Calculated properties

Calculations on Mn diffusion via vacancies in zirconium in P63/mmc (on Zr's site, paired with a vacancy of Zr) with r2SCAN yield a magnetic moment of Mn (in the lowest state) of 4.04 μB, a relaxation volume (in the lowest state) of -17.0 Å³ and a shortest Mn-Zr distance (in the lowest state) of 3.07 Å.